Simulation summary

- Ga₃V₇H₂ (Cmmm): r2SCAN meta-GGA mean Bader basin volume V_Bader of V 11.5 Å³, mean Bader basin volume V_Bader of Ga 16.8 Å³, mean Bader basin volume V_Bader of H 4.1 Å³
- PbCsAsO₄ (P2₁/m): HSE06 hybrid DFT calculated minimum direct band gap 4.78 eV, calculated E_gap with SO coupling 4.51 eV, calculated SOC-corrected minimum direct gap 4.56 eV
- AlTi₃C (Cmcm): r2SCAN meta-GGA Ti 3d partial density of states at the Fermi level per eV per Ti atom 0.96, Al 3p partial density of states at the Fermi level per eV per Al atom 0.17, C 2p partial density of states at the Fermi level per eV per C atom 0.054
- Ir2ZnAl8 (C2/m): r2SCAN meta-GGA average interband contribution to Im(ε) in the 800–2500 nm range 32
- Ni₂LaCaGe₄ (Amm2): r2SCAN meta-GGA B0 92 GPa
- Co₃TiP₄O₁₆ (Pm): r2SCAN+U electron m* (∥ a) 12 m_e, effective electron mass in the b direction 15 m_e
- La₄As₂N₂Se (C2/m): r2SCAN+rVV10 cell volume per atom 27.4 A^3/atom
- Zn₃Au₂Cu (Cmmm): r2SCAN meta-GGA real relative permittivity (n² − k²) at 633 nm -16, absorptive part ε2 of the complex permittivity for 633 nm light 12
- Au₂MnMg (P4/mmm): r2SCAN meta-GGA D(EF) with spin-orbit interaction 0.34 per eV per atom
- Li4CrAsO6 (C2): r2SCAN+U mean Bader basin volume V_Bader of Li 2.9 Å³, mean Bader basin volume V_Bader of Cr 7.5 Å³, mean Bader basin volume V_Bader of As 5.9 Å³, mean Bader basin volume V_Bader of O 12.8 Å³
- Ca3Pd5Ga6 (Pmmn): r2SCAN meta-GGA mean Bader basin volume V_Bader of Ca 13.2 Å³, mean Bader basin volume V_Bader of Pd 22.5 Å³, mean Bader basin volume V_Bader of Ga 17.2 Å³
- Mo₃W (P4/mmm): r2SCAN meta-GGA intraband plasma frequency 7.41 eV, root mean square (RMS) electron velocity on the Fermi surface 7.99 ×10⁵ m/s, bulk resistivity × electron mean free path 7.62 ×10⁻¹⁶ Ω m², lowest Drude plasma frequency 7.29 eV, maximum plasma energy ħω_p 7.47 eV, ρλ along the most favorable axis 7.59 ×10⁻¹⁶ Ω m²
- InZn₃Ni₂ (P6/mmm): r2SCAN meta-GGA In 5p orbital occupancy per atom 2.9, occupied In 5p band center relative to the Fermi level -3.57 eV
- PuAcPO₂ (Cmcm): r2SCAN meta-GGA electric field gradient Vzz at Ac 26.0 ×10²¹ V/m², asymmetry parameter η of the Ac EFG tensor 0.58, electric field gradient Vzz at P -0.67 ×10²¹ V/m², asymmetry parameter η of the P EFG tensor 0.68, electric field gradient Vzz at O -0.96 ×10²¹ V/m², asymmetry parameter η of the O EFG tensor 0.98
- Zn₂Cs₂O₃ (C2/m): r2SCAN meta-GGA calculated minimum direct band gap 2.35 eV
- PbZr3O4F6 (Fm-3m): r2SCAN meta-GGA asymmetry parameter η of the O EFG tensor 0.00, size of the O NMR quadrupolar coupling CQ 0.673 MHz, highest O NQR frequency 0.202 MHz, electric field gradient Vzz at F 8.40 ×10²¹ V/m², asymmetry parameter η of the F EFG tensor 0.08